Calculated properties

r2SCAN on HSE06 geometries predicts that a defect pair of Si on the Hf site and Ti replacing Hf (Si_Hf–Ti_Hf) in zircon-type hafnium silicate (charge -1, spin 1/2, about Cs symmetry, nucleus: Ti with 7 O at 1.97 to 2.21 Å, part of the defect and with the most spin) (remark: not checked against measurements) has a quadrupole coupling eQVzz/h of ⁴⁷Ti of 41.9 MHz.